First-principles data

formula, space group, method, remark, result
Sr₂Pd₂FeRuGe₄, "C222, orthorhombic", PBEsol, doubtful, magnetization M 0.0 Bohr magnetons per atom
CaCd₂Ga₂N₄, "Cm, monoclinic", PBEsol, without LO-TO splitting, highest phonon wavenumber at q = 0 (without LO–TO splitting) 682 1/cm